We ran PBEsol on r²SCAN geometries on Ge solute in hexagonal ZrB$_{2}$ [P6/mmm, no. 191] (chemical potentials bounded by the elemental phases or spontaneous vacancy formation, competing compounds not considered) (remark: the same calculation in r2SCAN missed its lab check; may not be converged with the cell's size; this route is in doubt) and found that its equilibrium E$_{a}$ for Zr-vacancy-assisted diffusion from the ground-state site, Zr-rich is 14.38 eV and its equilibrium activation energy for diffusion by the Zr vacancy mechanism, relative to its most stable site (B-rich limit) is 6.43 eV.
We ran DFT (r2SCAN) on Mo solute in orthorhombic ZrSi$_{2}$ [Cmcm, no. 63] (chemical potentials bounded by the elemental phases or spontaneous vacancy formation, competing compounds not considered) (remark: this method missed its lab check; this route is in doubt) and found that its equilibrium E$_{a}$ for Zr-vacancy-assisted diffusion from the ground-state site, Zr-rich is 8.36 eV and its equilibrium activation energy for diffusion by the Zr vacancy mechanism, relative to its most stable site (Si-rich limit) is 5.87 eV.